DFT results

1. SrWO4 (C2/c), Cd substituting for W, 1 in 4: HLE16 total magnetic moment per cell 4 μB, maximum spin magnetic moment on a single atom 0.842 μB
2. TeO3 (P6322), Ta substituting for Te, 1 in 12: PBEsol energy of substitution -5.73 eV
3. NaAuPbSe2 (P-1), neutral Se(i), relative to the pure elements, supercell of 30 atoms: LDA (remark: doubtful: it includes the strain energy of another functional's geometry) defect formation enthalpy ΔHf 0.49 eV
4. zinc-blende InBi: HSE06 N(E) within ~0.4 eV of EF 0.065 states/eV per atom
5. Zr2TiGeO8 (100) surface (Imm2), film thickness 9.9 Å: PBEsol E_vac − E_CBM 5.27 eV
6. Ti5Ge (Cmmm), (010) surface, 19.1 Å film: r2SCAN N(E) within ~0.2 eV of EF 1.326 states/eV per atom
7. NbNi4P2 (001) surface (P42/mnm), film thickness 8.8 Å: HSE06 work function φ 4.70 eV
8. SmCoSb2 (P4/nmm): HSE12s N(E) within ~0.2 eV of EF 0.322 states/eV per atom, spin polarization near EF 32.05 %, maximum spin magnetic moment on a single atom 5.839 μB
9. MgSc2Au4In (R-3m), neutral V(In), 32 atoms per supercell: r²SCAN+SOC N(E) within ~0.4 eV of EF 0.460 states/eV per atom
10. Cu4Ge (P4/nbm): PBEsol ΔHf 0.13 eV per atom
11. TiSn4S8Se2 (C2/m): TM theoretical Eg^dir 0.820 eV
12. Sb2Te2O7 (C2/m): r2SCAN cell volume per atom 16.5 Å^3/atom